First-principles data

Compound, Space group, Method, Bulk modulus [GPa]
mercury zinc telluride (HgZn₂Te₃), Imm2, Stillinger-Weber (force field), 48